Relaxed structures from a DFT study of Sb on Cd's site in Mg3CdTe4 (P-43m)

They can include metastable forms and reference structures, such as a clean host or a free molecule. Learned potentials proposed many of the starting structures, and made any amorphous part.

A periodic cell (Cd11Mg36SbTe48, charge -2, atomic moments summing to 0.4 μB), relaxed in r2SCAN+rVV10:
96
Lattice="6.4584 12.9167 6.4584 6.4584 6.4584 -12.9167 -6.4584 12.9167 -6.4584" pbc="T T T"
Mg 3.253 25.831 -16.084
Mg 0.267 15.825 -15.823
Te 4.809 21.006 -14.551
Te 1.757 17.736 -14.485
Cd 6.48 12.839 -12.881
Mg 3.281 16.101 -12.857
Cd 0.024 19.356 -12.934
Cd 6.442 19.383 -12.915
Mg 3.236 22.62 -12.906
Cd 6.469 25.855 -12.864
Cd 0.031 12.731 -12.694
Te 4.84 11.211 -11.261
Te -1.606 17.725 -11.281
Te 1.645 21.007 -11.268
Te 8.081 21.003 -11.288
Te 1.672 14.511 -11.219
Te 8.101 14.52 -11.248
Te 4.842 17.729 -11.247
Te 4.817 24.214 -11.248
Te 4.521 29.835 -10.44
Mg 3.448 6.515 -9.923
Mg 6.575 9.589 -9.753
Mg 3.252 12.836 -9.656
Mg 0.008 16.123 -9.665
Mg 6.436 16.091 -9.652
Mg 3.228 19.363 -9.668
Mg 0.025 22.61 -9.654
Mg 6.484 22.622 -9.669
Mg 3.233 25.922 -9.688
Mg 9.686 19.38 -9.646
Te 4.873 8.095 -8.102
Te 8.082 11.269 -8.084
Te 4.804 14.496 -8.057
Te -1.63 14.55 -8.075
Te 1.64 17.73 -8.062
Te 8.016 17.741 -8.106
Te 4.804 21.037 -8.093
Te 1.636 24.244 -8.082
Te 1.629 11.246 -8.047
Te 8.106 24.173 -8.024
Te 4.883 27.259 -7.858
Mg 3.239 9.624 -6.454
Mg 9.919 16.402 -6.506
Mg 9.728 22.498 -6.462
Cd -0.024 12.906 -6.434
Cd 6.462 12.885 -6.388
Mg -3.264 16.049 -6.354
Mg 3.242 16.128 -6.424
Cd 0 19.369 -6.411
Cd 6.428 19.399 -6.446
Mg 3.206 22.62 -6.443
Sb 11.352 18.979 -6.052
Te -4.912 14.407 -4.94
Te 8.121 14.582 -4.923
Te 1.637 8.066 -4.796
Te 4.8 11.233 -4.795
Te -1.624 11.265 -4.786
Te 1.636 14.535 -4.791
Te -1.641 17.729 -4.797
Te 4.833 17.724 -4.792
Te 1.634 21.015 -4.796
Te 8.014 21.047 -4.791
Te 4.743 24.125 -4.679
Mg 0.112 3.25 -3.267
Mg -3.269 12.98 -3.302
Mg -3.169 6.377 -3.18
Mg 3.263 6.447 -3.217
Mg 0.016 9.672 -3.204
Mg 3.25 12.91 -3.197
Mg 0.004 16.149 -3.203
Mg 6.562 16.158 -3.223
Mg 3.232 19.364 -3.211
Mg 6.406 22.552 -3.127
Mg 0.103 22.677 -3.119
Mg 3.137 25.778 -3.094
Te 8.123 17.864 -1.656
Te 1.711 4.81 -1.601
Te -1.593 8.056 -1.595
Te 4.841 8.091 -1.611
Te 1.648 11.272 -1.599
Te 4.869 14.562 -1.64
Te 1.638 17.733 -1.605
Te -1.588 21.023 -1.62
Te 4.753 20.997 -1.554
Te 1.494 24.339 -1.456
Mg 9.708 16.184 -0.077
Mg 3.245 9.674 0.049
Mg 3.249 16.124 0.006
Cd 6.441 19.353 0.004
Mg 3.153 22.711 -0.033
Cd 6.453 12.93 0.072
Te 8.18 14.555 1.616
Te 4.855 17.704 1.641
Te 4.839 11.261 1.685
Te 1.754 20.942 1.659
Te 4.81 14.683 4.645

A periodic cell (Cd11Mg36SbTe48, atomic moments summing to 0.4 μB), relaxed in r2SCAN+rVV10:
96
Lattice="6.4584 12.9167 6.4584 6.4584 6.4584 -12.9167 -6.4584 12.9167 -6.4584" pbc="T T T"
Te 1.496 20.88 -17.875
Mg 0.059 16.095 -16.053
Te 1.667 17.755 -14.534
Te 4.825 27.478 -14.54
Mg 3.201 9.762 -12.865
Cd 0.025 12.921 -12.903
Mg -3.207 16.16 -12.916
Mg 3.252 16.157 -12.898
Cd 0.016 19.386 -12.912
Mg 3.228 22.6 -12.937
Te 4.848 11.296 -11.256
Te 1.652 14.559 -11.27
Te 4.846 17.747 -11.265
Te -1.621 17.753 -11.275
Te 1.65 21.018 -11.272
Te 4.82 24.192 -11.291
Mg 6.511 9.623 -9.751
Mg 0.015 9.696 -9.68
Mg 3.246 12.927 -9.671
Mg -3.141 12.971 -9.744
Mg 0.014 16.157 -9.68
Mg 6.478 16.158 -9.666
Mg 3.237 19.375 -9.682
Mg 0.012 22.61 -9.681
Mg 6.459 22.606 -9.696
Mg 3.233 25.82 -9.686
Mg 3.189 6.515 -9.593
Te 4.844 8.126 -8.074
Te 1.643 11.292 -8.084
Te 8.086 11.259 -8.119
Te -1.623 14.58 -8.081
Te 4.838 14.561 -8.082
Te 1.649 17.739 -8.088
Te 8.122 17.754 -8.066
Te 4.835 21.01 -8.095
Te 1.643 24.198 -8.079
Te 8.088 24.214 -8.102
Te 4.822 27.437 -8.064
Sb 12.429 18.893 -6.92
Cd -0.002 12.925 -6.451
Cd 6.462 12.887 -6.474
Cd -0.018 19.343 -6.458
Cd 6.462 19.376 -6.455
Mg 3.23 22.586 -6.458
Cd 0.013 6.478 -6.449
Mg -3.154 9.642 -6.422
Mg 3.239 9.704 -6.442
Mg -3.295 16.074 -6.409
Mg 3.236 16.145 -6.45
Mg 9.667 16.116 -6.425
Te 1.646 8.104 -4.811
Te -1.629 11.294 -4.806
Te 4.829 11.286 -4.807
Te 8.065 14.509 -4.815
Te 1.637 14.556 -4.816
Te -1.663 17.714 -4.834
Te 4.837 17.738 -4.82
Te 1.632 20.97 -4.846
Te 8.108 21.01 -4.819
Te 4.847 24.185 -4.842
Te 11.138 17.598 -4.586
Mg 0.074 3.323 -3.275
Mg -3.301 12.961 -3.305
Mg 0.007 22.571 -3.255
Mg -3.215 6.463 -3.223
Mg 3.252 6.477 -3.219
Mg 0.007 9.7 -3.22
Mg 3.231 12.921 -3.223
Mg -0.021 16.141 -3.234
Mg 6.459 16.136 -3.225
Mg -3.221 19.363 -3.222
Mg 3.227 19.358 -3.234
Te 1.839 24.073 -1.785
Te -1.67 14.54 -1.672
Te 4.845 20.991 -1.657
Te 1.671 4.846 -1.612
Te -1.628 8.1 -1.629
Te 4.839 8.109 -1.624
Te 1.642 11.287 -1.627
Te 4.819 14.557 -1.628
Te 1.623 17.733 -1.641
Te 8.075 17.735 -1.61
Cd 0.013 6.472 0.012
Mg 3.24 9.699 0.01
Cd -0.026 12.928 -0.029
Cd 6.461 12.924 -0.002
Mg 3.222 16.151 0
Cd -0.003 19.372 -0.001
Te 4.84 11.295 1.648
Te 1.606 14.551 1.603
Te 8.107 14.562 1.628
Te 4.825 17.763 1.618
Te 1.639 21.013 1.636
Te 1.651 8.105 1.652
Mg 3.209 12.929 3.204
Te 4.703 14.767 4.677

A periodic cell (Cd11Mg36SbTe48, charge +2, atomic moments summing to 0.6 μB), relaxed in r2SCAN+rVV10:
96
Lattice="6.4584 12.9167 6.4584 6.4584 6.4584 -12.9167 -6.4584 12.9167 -6.4584" pbc="T T T"
Te 1.67 21.038 -17.703
Mg 3.238 12.92 -16.132
Mg 0.073 16.082 -16.071
Mg 3.301 19.292 -16.072
Te 4.814 14.567 -14.555
Te 4.821 21.023 -14.551
Te 1.625 17.747 -14.524
Te 4.829 27.457 -14.542
Sb 6.455 6.462 -12.914
Cd 0.004 12.928 -12.904
Cd 6.46 12.967 -12.912
Mg 3.237 16.142 -12.896
Mg -3.223 16.158 -12.902
Cd 0 19.38 -12.867
Cd 6.458 19.359 -12.915
Mg 3.223 22.597 -12.898
Cd 6.456 25.794 -12.916
Mg 3.161 9.758 -12.839
Te 4.834 11.302 -11.289
Te 1.633 14.551 -11.276
Te -1.641 17.735 -11.264
Te 4.822 17.746 -11.278
Te 1.638 21.012 -11.266
Te 8.094 21.021 -11.276
Te 4.819 24.193 -11.277
Te 8.083 27.452 -11.284
Mg 9.618 19.295 -9.753
Mg 0.007 9.7 -9.677
Mg 3.228 12.928 -9.676
Mg 9.68 12.919 -9.692
Mg -3.162 12.988 -9.748
Mg 6.443 16.14 -9.695
Mg 0.014 16.157 -9.684
Mg 3.221 19.365 -9.682
Mg 6.44 22.597 -9.684
Mg 3.225 25.815 -9.686
Mg 3.162 6.533 -9.614
Mg 6.385 9.755 -9.617
Te 4.83 8.086 -8.072
Te 1.649 11.275 -8.096
Te 8.105 11.28 -8.091
Te -1.616 14.543 -8.084
Te 4.826 14.553 -8.094
Te 1.633 17.74 -8.08
Te 8.071 17.747 -8.085
Te 4.811 21.009 -8.098
Te 11.241 21.049 -8.129
Te 1.634 24.192 -8.096
Te 8.086 24.198 -8.101
Te 4.806 27.47 -8.093
Cd 0.048 12.922 -6.455
Cd 6.446 12.92 -6.459
Mg 3.229 16.141 -6.462
Mg 9.616 16.082 -6.53
Mg -3.16 16.213 -6.53
Cd -0.002 19.379 -6.468
Cd 6.412 19.374 -6.458
Mg 3.222 22.599 -6.471
Cd 0.01 6.467 -6.447
Mg -3.158 9.622 -6.376
Mg 3.23 9.698 -6.44
Te 1.639 8.092 -4.819
Te -1.608 11.288 -4.829
Te 4.834 11.282 -4.823
Te 1.648 14.554 -4.816
Te 8.101 14.553 -4.811
Te -1.634 17.739 -4.809
Te 4.816 17.733 -4.822
Te 11.248 17.708 -4.787
Te 1.644 21.01 -4.812
Te 8.075 21.001 -4.83
Te 4.817 24.189 -4.825
Mg 0.073 3.298 -3.291
Mg -0.074 22.541 -3.295
Mg 3.238 6.47 -3.225
Mg 0.019 9.683 -3.215
Mg 6.453 9.684 -3.227
Mg 3.232 12.906 -3.235
Mg 0.016 16.139 -3.232
Mg 6.442 16.141 -3.233
Mg 3.229 19.357 -3.229
Te 1.668 24.165 -1.66
Te 1.624 4.844 -1.62
Te 4.822 8.095 -1.629
Te 1.638 11.287 -1.632
Te 4.816 14.551 -1.643
Te 1.637 17.734 -1.636
Te 8.089 17.729 -1.636
Te 4.821 21.011 -1.645
Mg 3.222 9.683 -0.011
Cd 6.456 12.917 -0.042
Mg 3.229 16.138 -0.014
Te 1.645 8.107 1.647
Te 4.831 11.29 1.618
Te 8.083 14.542 1.624
Te 4.813 17.738 1.633

A periodic cell (Cd5Mg18SbTe24, charge -2, atomic moments summing to 0.4 μB), relaxed in r2SCAN+rVV10 with forces of up to 0.11 eV/Å left:
48
Lattice="6.4584 -6.4584 6.4584 6.4584 -6.4584 -6.4584 6.4584 12.9167 0" pbc="T T T"
Te 11.329 4.995 -4.927
Te 8.163 -4.431 -4.363
Mg 9.551 -6.601 -3.433
Mg 9.637 -0.039 -3.298
Mg 12.739 3.308 -3.304
Mg 9.722 6.508 -3.288
Mg 12.813 -3.266 -3.233
Mg 6.15 -3.117 -3.06
Te 11.23 -4.944 -1.688
Te 14.526 -1.686 -1.732
Te 11.192 1.616 -1.678
Te 14.47 4.784 -1.674
Te 8.039 4.864 -1.727
Te 8.037 -1.59 -1.613
Te 4.845 1.609 -1.647
Te 17.731 1.488 -1.528
Te 11.087 8.154 -1.454
Mg 9.634 -3.313 -0.083
Cd 12.874 -0.08 -0.133
Mg 16.124 3.173 -0.097
Mg 9.596 3.254 -0.081
Cd 12.87 6.486 -0.093
Cd 12.923 -6.485 -0.047
Mg 16.175 -3.102 0.047
Sb 1.578 -0.108 -0.022
Mg 3.152 3.096 0.026
Cd 6.454 6.505 -0.044
Cd 6.47 0.022 0.058
Mg 2.945 -2.822 0.203
Te 14.457 1.542 1.496
Te 11.141 4.881 1.537
Te 11.216 -8.041 1.556
Te 8.051 -4.851 1.613
Te 14.545 -4.806 1.575
Te 11.222 -1.682 1.557
Te 4.822 4.825 1.56
Te 7.991 8.152 1.645
Te 4.996 -1.698 1.734
Te 8.095 1.669 1.657
Mg 12.647 3.07 2.973
Mg 12.887 -3.242 3.175
Mg 9.634 -0.075 3.208
Mg 9.651 6.573 3.236
Mg 9.585 -6.461 3.26
Mg 6.421 -3.423 3.377
Te 14.676 4.315 4.249
Te 8.101 -1.718 4.831
Te 11.166 1.608 4.811

A periodic cell (Cd5Mg18SbTe24, charge +3), relaxed in HSE06:
48
Lattice="6.4584 -6.4584 6.4584 6.4584 -6.4584 -6.4584 6.4584 12.9167 0" pbc="T T T"
Sb 12.915 6.455 -6.443
Te 8.065 -4.86 -4.857
Te 11.3 4.864 -4.857
Te 11.274 -1.672 -4.818
Te 8.099 1.673 -4.818
Mg 9.688 0.001 -3.274
Mg 9.782 -6.559 -3.163
Mg 6.364 -3.137 -3.17
Mg 13.003 3.142 -3.172
Mg 9.587 6.565 -3.163
Te 11.251 -4.798 -1.661
Te 8.125 -1.659 -1.68
Te 11.25 1.66 -1.677
Te 8.121 4.797 -1.665
Te 4.814 -4.81 -1.634
Te 1.601 -1.6 -1.59
Te 14.488 -1.609 -1.607
Te 4.884 1.606 -1.606
Te 17.769 1.601 -1.586
Te 14.555 4.814 -1.636
Mg 16.052 -3.302 -0.127
Mg 3.32 3.299 -0.125
Cd 12.906 -6.374 -0.008
Mg 9.701 -3.205 0.001
Cd 6.548 -0.028 -0.001
Cd 12.828 0.024 -0.001
Mg 9.67 3.205 -0.001
Cd 6.471 6.371 -0.008
Cd 12.914 6.459 0.002
Mg 9.615 -9.604 0.123
Mg 9.753 9.611 0.123
Te 11.271 -8.04 1.644
Te 8.087 -4.827 1.601
Te 4.865 -1.656 1.643
Te 11.263 -1.622 1.645
Te 8.108 1.622 1.645
Te 14.505 1.661 1.641
Te 11.281 4.83 1.6
Te 8.099 8.044 1.645
Mg 9.753 -6.316 3.184
Mg 6.595 -3.164 3.184
Mg 12.899 -3.21 3.212
Mg 9.686 0.001 3.237
Mg 6.47 3.209 3.212
Mg 12.773 3.167 3.183
Mg 9.615 6.317 3.184
Te 8.071 -1.596 4.865
Te 11.304 1.594 4.866

A periodic cell (Cd5Mg18SbTe24, charge +2, net moment 1 μB), relaxed in HSE06:
48
Lattice="6.4584 -6.4584 6.4584 6.4584 -6.4584 -6.4584 6.4584 12.9167 0" pbc="T T T"
Te 8.121 -4.801 -4.797
Te 11.282 -1.649 -4.813
Te 8.09 1.649 -4.812
Te 11.246 4.804 -4.797
Mg 9.687 0.001 -3.252
Mg 9.763 -6.526 -3.177
Mg 6.395 -3.158 -3.181
Mg 12.974 3.161 -3.182
Mg 9.606 6.531 -3.176
Te 11.246 -11.248 -1.658
Te 8.113 -1.647 -1.656
Te 11.261 1.647 -1.654
Te 8.123 11.25 -1.66
Te 4.823 -4.822 -1.639
Te 11.268 -4.808 -1.644
Te 14.514 -1.622 -1.617
Te 4.858 1.621 -1.616
Te 8.105 4.806 -1.646
Te 14.547 4.825 -1.641
Mg 16.072 -3.288 -0.077
Mg 3.299 3.287 -0.076
Cd 6.457 -6.458 0.001
Cd 12.913 -6.408 -0.005
Mg 9.694 -3.216 0.002
Cd 6.52 -0.005 -0.004
Cd 12.855 0.002 -0.003
Sb 19.372 0.001 -0.001
Mg 9.677 3.215 0.002
Cd 6.462 6.404 -0.006
Mg 3.288 -3.289 0.081
Mg 16.081 3.292 0.081
Te 11.277 -8.065 1.632
Te 8.088 -4.828 1.615
Te 4.854 -1.64 1.631
Te 11.266 -1.629 1.644
Te 8.105 1.63 1.644
Te 14.516 1.643 1.631
Te 11.281 4.831 1.615
Te 8.092 8.067 1.632
Mg 9.743 -6.365 3.19
Mg 6.552 -3.174 3.189
Mg 12.905 -3.216 3.219
Mg 9.686 0.001 3.234
Mg 6.465 3.216 3.219
Mg 12.817 3.177 3.189
Mg 9.627 6.368 3.189
Te 8.082 -1.61 4.851
Te 11.291 1.61 4.853

A periodic cell (Cd5Mg18SbTe24, charge +1), relaxed in HSE06:
48
Lattice="6.4584 -6.4584 6.4584 6.4584 -6.4584 -6.4584 6.4584 12.9167 0" pbc="T T T"
Sb 6.465 -6.449 -6.451
Te 11.297 -1.613 -4.793
Te 8.088 1.631 -4.796
Te 8.174 -4.737 -4.74
Te 11.206 4.761 -4.742
Mg 9.747 -6.481 -3.177
Mg 6.429 -3.168 -3.178
Mg 12.926 -3.225 -3.221
Mg 9.689 0.008 -3.211
Mg 6.46 3.241 -3.221
Mg 12.944 3.187 -3.179
Mg 9.632 6.498 -3.174
Te 8.085 -8.074 -1.635
Te 4.837 -4.826 -1.632
Te 11.298 -4.81 -1.618
Te 8.102 -1.625 -1.615
Te 14.55 -1.625 -1.621
Te 4.839 1.641 -1.618
Te 11.28 1.639 -1.613
Te 8.089 4.823 -1.614
Mg 9.643 -9.641 0.037
Cd 6.467 -6.446 0.011
Cd 12.937 -6.438 0.002
Mg 3.282 -3.258 0.042
Mg 16.097 -3.274 -0.025
Mg 9.701 -3.217 0.007
Cd 6.493 0.03 0.01
Cd 12.898 -0.013 0.007
Mg 9.689 3.236 0.012
Mg 3.292 3.292 -0.022
Cd 6.458 6.453 0.011
Te 11.296 -8.085 1.62
Te 8.103 -4.82 1.631
Te 4.843 -1.614 1.63
Te 11.283 -1.632 1.65
Te 14.544 1.632 1.628
Te 11.29 4.84 1.632
Te 8.091 8.103 1.63
Te 8.107 1.65 1.653
Mg 9.747 -6.407 3.192
Mg 6.522 -3.171 3.192
Mg 9.699 0.011 3.231
Mg 12.87 3.192 3.195
Mg 9.647 6.422 3.196
Te 8.17 -8.157 4.747
Te 4.765 -4.74 4.749
Te 8.107 -1.615 4.838
Te 11.29 1.633 4.843

A periodic cell (Cd5Mg18SbTe24, net moment 1 μB), relaxed in HSE06 with forces of up to 0.12 eV/Å left:
48
Lattice="6.4584 -6.4584 6.4584 6.4584 -6.4584 -6.4584 6.4584 12.9167 0" pbc="T T T"
Te 7.966 -4.938 -4.938
Te 11.264 -1.641 -4.783
Te 8.064 1.621 -4.806
Te 11.167 4.699 -4.573
Mg 9.639 -6.371 -3.277
Mg 6.539 -3.268 -3.272
Mg 12.94 -3.212 -3.21
Mg 9.69 0.022 -3.207
Mg 6.494 3.26 -3.198
Mg 12.994 3.19 -3.118
Mg 9.662 6.534 -3.121
Te 1.834 -1.72 -1.753
Te 8.123 -8.036 -1.605
Te 4.875 -4.783 -1.601
Te 11.278 -4.802 -1.643
Te 8.105 -1.634 -1.632
Te 14.596 -1.625 -1.615
Te 11.3 1.619 -1.579
Te 4.849 1.701 -1.592
Te 8.098 4.849 -1.569
Cd 6.476 -6.434 0.019
Cd 12.911 -6.444 -0.031
Mg 9.714 -3.2 0.007
Cd 6.487 0.027 -0.023
Cd 12.933 -0.035 0.017
Mg 9.719 3.249 0.038
Cd 6.415 6.444 0.035
Mg 9.678 -9.605 0.069
Mg 3.307 -3.233 0.083
Mg 16.14 -3.236 0.056
Mg 3.176 3.188 0.088
Te 8.12 -4.794 1.646
Te 14.571 1.621 1.625
Te 8.076 8.101 1.625
Te 11.34 -8.069 1.654
Te 4.852 -1.554 1.65
Te 11.298 -1.624 1.671
Te 8.113 1.648 1.651
Te 11.318 4.853 1.665
Mg 9.795 -6.365 3.206
Mg 6.553 -3.105 3.196
Mg 12.948 3.223 3.224
Mg 9.687 6.483 3.222
Mg 9.726 0.045 3.254
Te 4.73 -4.601 4.681
Te 8.158 -1.593 4.86
Te 11.311 1.679 4.861
Sb 12.444 6.004 6.003

A periodic cell (Cd5Mg18SbTe24, charge -1), relaxed in HSE06 with forces of up to 0.11 eV/Å left:
48
Lattice="6.4584 -6.4584 6.4584 6.4584 -6.4584 -6.4584 6.4584 12.9167 0" pbc="T T T"
Te 8.016 -4.885 -4.876
Te 8.144 1.683 -4.869
Te 11.276 -1.618 -4.795
Te 11.139 4.663 -4.533
Mg 9.645 -6.333 -3.259
Mg 6.587 -3.243 -3.255
Mg 12.892 -3.226 -3.216
Mg 9.692 0.05 -3.234
Mg 6.516 3.241 -3.241
Mg 13.022 3.187 -3.148
Mg 9.671 6.557 -3.149
Te 11.138 -11.031 -1.783
Te 1.854 -1.766 -1.775
Te 8.153 -8.051 -1.606
Te 11.3 -4.82 -1.599
Te 4.874 -4.75 -1.608
Te 8.116 -1.579 -1.609
Te 14.505 -1.638 -1.621
Te 11.313 1.62 -1.6
Te 4.85 1.723 -1.605
Te 8.088 4.856 -1.607
Mg 16.264 -3.12 -0.074
Cd 6.484 -6.43 -0.032
Cd 12.959 -6.442 0.022
Mg 9.701 -3.204 -0.003
Cd 6.464 0.051 -0.004
Mg 9.695 3.237 -0.026
Mg 9.673 -9.627 0.109
Mg 3.281 -3.238 0.104
Cd 12.935 0.003 0.051
Mg 3.177 3.189 0.123
Cd 6.478 6.464 0.065
Te 8.109 -4.8 1.644
Te 11.299 4.836 1.569
Te 11.348 -8.061 1.677
Te 11.289 -1.638 1.659
Te 4.846 -1.549 1.662
Te 8.111 1.666 1.653
Te 14.509 1.671 1.685
Te 8.15 8.038 1.691
Mg 9.775 -6.376 3.228
Mg 6.52 -3.133 3.209
Mg 9.696 0.003 3.239
Mg 12.828 3.324 3.318
Mg 9.806 6.355 3.344
Te 11.304 1.584 4.844
Te 8.143 -1.62 4.861
Sb 12.293 5.854 5.867

A periodic cell (Cd5Mg18SbTe24, charge -2, net moment 1 μB), relaxed in HSE06 with forces of up to 0.12 eV/Å left:
48
Lattice="6.4584 -6.4584 6.4584 6.4584 -6.4584 -6.4584 6.4584 12.9167 0" pbc="T T T"
Te 8.034 -4.905 -4.961
Te 11.253 -1.59 -4.857
Te 10.999 4.035 -4.005
Mg 9.96 6.546 -3.449
Mg 9.652 -6.377 -3.332
Mg 6.614 -3.273 -3.3
Mg 9.712 0.128 -3.283
Mg 6.587 3.231 -3.207
Mg 13.245 2.981 -2.936
Te 4.897 -4.758 -1.651
Te 11.297 -4.828 -1.664
Te 8.155 -1.574 -1.672
Te 14.497 -1.624 -1.704
Te 4.855 1.685 -1.665
Te 8.148 4.961 -1.68
Te 8.215 -8.024 -1.551
Te 1.559 -1.47 -1.529
Te 11.352 1.492 -1.466
Mg 3.205 -3.13 -0.113
Mg 16.407 -2.91 -0.094
Cd 6.476 0.037 -0.055
Mg 9.728 3.307 -0.083
Mg 9.782 -9.714 0.034
Cd 6.461 -6.425 -0.005
Cd 12.927 -6.438 0.031
Mg 9.728 -3.202 -0.038
Mg 3.189 3.192 0.032
Cd 6.457 6.475 -0.023
Cd 12.979 -0.122 0.149
Sb 17.834 -0.369 0.369
Te 14.606 -4.731 1.504
Te 8.165 -4.812 1.612
Te 4.847 -1.579 1.571
Te 8.119 1.694 1.581
Te 11.323 4.825 1.63
Te 8.178 8.071 1.566
Te 11.339 -8.088 1.678
Te 11.274 -1.69 1.73
Te 14.543 1.676 1.659
Mg 6.536 -3.139 3.136
Mg 9.701 0.081 3.229
Mg 6.419 3.245 3.171
Mg 9.739 6.47 3.23
Mg 9.679 -6.508 3.292
Mg 13.024 3.34 3.306
Te 4.784 -4.624 4.618
Te 8.127 -1.583 4.812
Te 11.321 1.696 4.801

A periodic cell (Cd5Mg18SbTe24, charge -3), relaxed in HSE06 with forces of up to 0.12 eV/Å left:
48
Lattice="6.4584 -6.4584 6.4584 6.4584 -6.4584 -6.4584 6.4584 12.9167 0" pbc="T T T"
Sb 12.455 4.932 -5.928
Te 8.005 -4.79 -4.938
Te 8.232 1.663 -4.929
Te 11.243 -1.638 -4.715
Te 10.447 4.568 -3.803
Mg 13.019 3.422 -3.616
Mg 9.579 -6.287 -3.299
Mg 6.502 -3.21 -3.307
Mg 6.641 3.27 -3.277
Mg 9.705 0.089 -3.169
Mg 9.421 6.841 -2.891
Te 8.092 -8.029 -1.697
Te 11.351 -4.815 -1.675
Te 11.462 1.642 -1.694
Te 4.86 1.738 -1.701
Te 14.711 -1.721 -1.588
Te 8.075 -1.575 -1.63
Te 4.831 -4.581 -1.493
Te 7.888 4.923 -1.412
Mg 9.766 -9.667 -0.163
Mg 9.783 3.284 -0.177
Cd 6.437 -6.428 -0.07
Mg 9.718 -3.22 -0.08
Cd 13.019 -0.042 -0.068
Cd 13.021 -6.447 -0.021
Mg 16.639 -3.061 0.041
Cd 6.408 0.063 -0.024
Mg 3.197 3.241 0.042
Mg 9.467 9.843 0.093
Cd 6.319 6.606 0.205
Te 8.163 1.671 1.539
Te 14.556 1.728 1.536
Te 11.313 -8.041 1.556
Te 8.084 -4.745 1.573
Te 11.367 -1.697 1.559
Te 4.766 -1.51 1.635
Te 11.31 4.82 1.585
Te 8.258 7.939 1.739
Mg 9.728 -6.382 3.146
Mg 9.719 -0.062 3.097
Mg 6.348 -3.208 3.202
Mg 12.938 3.248 3.208
Mg 6.574 3.254 3.229
Mg 9.905 6.444 3.391
Te 8.185 -8.076 4.623
Te 8.125 -1.639 4.733
Te 11.294 1.521 4.687
Te 5.005 -4.825 4.904

A periodic cell (Cd5Mg18SbTe24, charge +3), relaxed in DD-RSH-CAM:
48
Lattice="6.4584 -6.4584 6.4584 6.4584 -6.4584 -6.4584 6.4584 12.9167 0" pbc="T T T"
Sb 6.455 -6.457 -6.447
Te 8.064 -4.86 -4.856
Te 11.303 4.863 -4.856
Te 11.266 -1.678 -4.815
Te 8.106 1.678 -4.814
Mg 9.687 0.001 -3.274
Mg 9.787 -6.564 -3.16
Mg 6.357 -3.133 -3.165
Mg 13.01 3.137 -3.167
Mg 9.582 6.57 -3.16
Te 11.246 -4.795 -1.667
Te 8.129 -1.665 -1.687
Te 11.246 1.665 -1.684
Te 8.127 4.795 -1.67
Te 4.805 -4.803 -1.635
Te 1.601 -1.6 -1.587
Te 14.489 -1.616 -1.613
Te 4.884 1.614 -1.611
Te 17.77 1.599 -1.583
Te 14.564 4.806 -1.638
Mg 16.049 -3.306 -0.132
Mg 3.324 3.303 -0.13
Cd 6.456 -6.458 -0.003
Cd 12.906 -6.371 -0.006
Mg 9.701 -3.205 -0.003
Cd 6.55 -0.027 -0.002
Cd 12.825 0.023 -0.002
Mg 9.67 3.205 -0.004
Cd 6.47 6.367 -0.006
Mg 9.614 -9.604 0.131
Mg 9.755 9.608 0.132
Te 8.091 -4.822 1.602
Te 4.866 -1.663 1.649
Te 11.258 -1.628 1.647
Te 8.113 1.629 1.647
Te 14.504 1.667 1.648
Te 11.277 4.826 1.601
Te 11.264 -8.041 1.651
Te 8.106 8.044 1.651
Mg 9.755 -6.307 3.183
Mg 6.602 -3.163 3.185
Mg 12.903 -3.208 3.209
Mg 9.686 0.001 3.234
Mg 6.466 3.207 3.209
Mg 12.766 3.165 3.183
Mg 9.614 6.311 3.183
Te 8.075 -1.596 4.862
Te 11.299 1.595 4.863

A periodic cell (Cd5Mg18SbTe24, charge +2, net moment 1 μB), relaxed in DD-RSH-CAM:
48
Lattice="6.4584 -6.4584 6.4584 6.4584 -6.4584 -6.4584 6.4584 12.9167 0" pbc="T T T"
Te 8.117 -4.804 -4.799
Te 11.276 -1.655 -4.81
Te 8.095 1.655 -4.809
Te 11.25 4.808 -4.799
Mg 9.687 0.001 -3.252
Mg 9.762 -6.526 -3.178
Mg 6.393 -3.159 -3.182
Mg 12.975 3.162 -3.182
Mg 9.607 6.531 -3.178
Te 11.249 -11.25 -1.655
Te 1.663 -1.665 -1.658
Te 8.116 -1.653 -1.662
Te 11.258 1.652 -1.66
Te 8.11 4.803 -1.652
Te 4.817 -4.817 -1.643
Te 11.263 -4.804 -1.649
Te 14.518 -1.626 -1.622
Te 4.855 1.625 -1.62
Te 14.554 4.819 -1.644
Mg 16.074 -3.287 -0.077
Mg 3.298 3.286 -0.076
Cd 6.457 -6.458 0
Cd 12.913 -6.407 -0.004
Mg 9.695 -3.216 0.001
Cd 6.521 -0.006 -0.004
Cd 12.855 0.003 -0.003
Sb 19.372 0.001 -0.001
Mg 9.677 3.216 0.001
Cd 6.462 6.404 -0.005
Mg 9.624 -9.626 0.082
Mg 3.287 -3.287 0.082
Te 11.271 -8.069 1.638
Te 8.092 -4.824 1.619
Te 4.851 -1.646 1.637
Te 11.262 -1.634 1.647
Te 8.109 1.635 1.647
Te 14.52 1.649 1.637
Te 11.277 4.827 1.619
Te 8.098 8.071 1.637
Mg 9.741 -6.364 3.191
Mg 6.552 -3.176 3.191
Mg 12.906 -3.216 3.218
Mg 9.686 0.001 3.233
Mg 6.464 3.215 3.219
Mg 12.817 3.179 3.191
Mg 9.628 6.367 3.19
Te 8.086 -1.614 4.848
Te 11.287 1.614 4.849
